Computed values

Ba2 O7 V2 (C2/m, #12) was studied in r2SCAN meta-GGA, where its ε_s equals 9.5. Measurements on Ba2 O7 V2 (P-1) find a static permittivity of 7 (ceramic, microwave frequency, sintered at 950 C).
Within r2SCAN meta-GGA, Ca1 S4 Tm2 (Pnma, #62) (calculated at 300 K) is found to have a median group velocity of heat-carrying phonons along the direction of lowest thermal conductivity of 1.7 km s⁻¹ and a median lifetime of heat-carrying phonons along the direction of lowest thermal conductivity of 31 ps.
Within HSE06 + spin-orbit coupling, hole transport in Cu2 S2 Se1 Si1 (Imm2, #44) is found to have a S at carrier concentration 1e+18 cm⁻³ and T = 600 K of 630 uV/K, a S at carrier concentration 1e+19 cm⁻³ and T = 600 K of 432 uV/K, a S at carrier concentration 1e+20 cm⁻³ and T = 600 K of 234 uV/K and a S at carrier concentration 1e+21 cm⁻³ and T = 600 K of 65 uV/K.
Within HSE06 hybrid DFT, Ho1 Ir1 Si3 (I4mm, #107) is found to have an intrinsic Seebeck coefficient at 300 K with DOS scattering of 4 uV/K, an intrinsic Seebeck coefficient at 600 K with DOS scattering of 7 uV/K and an intrinsic Seebeck coefficient at 900 K with DOS scattering of 9 uV/K.